First-principles data

1. gas-phase reaction AlClF2 → AlF2 + Cl: PBE0-D3(BJ) (remark: not checked against measurements) enthalpy change for the reaction at 298 K 471.9 kJ/mol, molar reaction entropy at 298 K, 1 bar 132 J/(mol K)
2. the gas-phase reaction CH3N(CH3)CHCH2 → CH3N(CH2)CHCH2 + H: CCSD(T)//PBE0-D3(BJ) (remark: not checked against measurements) enthalpy change for the reaction at 298 K 379.8 kJ/mol
3. gas-phase reaction Mo(MeCp)(CO)2(NO) + H2 → MoH(CO)2(NO) + MeCpH: ωB97M-V//PBE0-D3(BJ) (remark: not checked against measurements) ΔH(298 K) of reaction 306.7 kJ/mol, ΔG (298 K, 1 bar) 284 kJ/mol, ΔG (500 K, 1 bar) 268 kJ/mol, ΔG (700 K, 1 bar) 253 kJ/mol
4. the gas-phase insertion Zn(CH3)2 + SiF2 → Zn(SiF2CH3)(CH3): PBE0-D3(BJ)//ωB97X-D3(BJ) molar reaction enthalpy ΔrH at T = 298 K -180.4 kJ/mol
5. gas-phase reaction Al(N(CH3)2)2(iPr-amd) → Al(CH3CH(CH3)NC(CH3)NCHCH3)(N(CH3)2)2 + CH3, iPr-amd: N,N'-diisopropylacetamidinate: ωB97M(2)//PBE0-D3(BJ) (remark: not checked against measurements) enthalpy change for the reaction at 298 K 332.8 kJ/mol
6. the gas-phase reaction TiEt(NMe2)3 → TiH(NMe2)3 + C2H4: ωB97M(2)//PBE0-D3(BJ) (remark: not checked against measurements) ΔH(298 K) of reaction 117.8 kJ/mol
7. reaction of SiH4 with HCl to form SiH3Cl and H2 in the gas phase: r2SCAN-D4//ωB97X-D3(BJ) molar reaction enthalpy ΔrH at T = 298 K -79.0 kJ/mol
8. W(CO)5 + H2O → WH(OH)(CO)5 (gas phase, oxidative addition): r2SCAN-D4//ωB97X-D3(BJ) (remark: the same calculation in ωB97M-V missed its lab check on transition metals' reaction enthalpies) molar reaction enthalpy ΔrH at T = 298 K -8.5 kJ/mol
9. the gas-phase reaction Pt(CH3)2(cod) → Pt(cod) + C2H6, cod: 1,5-cyclooctadiene: optB88-vdW//PBE0-D3(BJ) (remark: not checked against measurements) enthalpy change for the reaction at 298 K 171.5 kJ/mol
10. the gas-phase reaction RuCp2 → Ru(cyclo[CCHCHCHCH])Cp + H: rev-vdW-DF2//PBE0-D3(BJ) (remark: not checked against measurements) enthalpy change for the reaction at 298 K 464.7 kJ/mol
11. the gas-phase reaction WOF4 + SiH4 → W(O)HF3 + SiH3F: ωB97M-V//PBE0-D3(BJ) (remark: not checked against measurements) ΔH(298 K) of reaction 8.0 kJ/mol, ΔG (298 K, 1 bar) -1 kJ/mol, ΔG (500 K, 1 bar) -7 kJ/mol, ΔG (700 K, 1 bar) -12 kJ/mol
12. gas-phase reaction SiMe3(OiPr) → SiHMe3 + Me2CO: r2SCAN-D4//PBE0-D3(BJ) (remark: not checked against measurements) ΔH(298 K) of reaction 152.2 kJ/mol
13. addition reaction OsO4 + H2 → OsH(O)3(OH) in the gas phase: CCSD(T)//ωB97X-D3(BJ) (remark: not checked against measurements; a species has a lower, rearranged form) molar reaction enthalpy ΔrH at T = 298 K 62.6 kJ/mol
14. reaction of MoOCl3 with CH3OH to form MoO(CH3O)Cl2 and HCl in the gas phase: PW6B95-D3(BJ)//ωB97X-D3(BJ) (remark: the same calculation in ωB97M-V missed its lab check on transition metals' reaction enthalpies) molar reaction enthalpy ΔrH at T = 298 K 1.1 kJ/mol
15. gas-phase reaction GeH4 + HF → GeH3F + H2: ωB97M-V//PBE0-D3(BJ) ΔH(298 K) of reaction -37.5 kJ/mol, ΔG (298 K, 1 bar) -35 kJ/mol, ΔG (500 K, 1 bar) -34 kJ/mol, ΔG (700 K, 1 bar) -33 kJ/mol
16. the gas-phase reaction HMe-amd → CH3NHC(CH3)N + CH3, HMe-amd: N,N'-dimethylacetamidine: CCSD(T)//PBE0-D3(BJ) enthalpy change for the reaction at 298 K 317.9 kJ/mol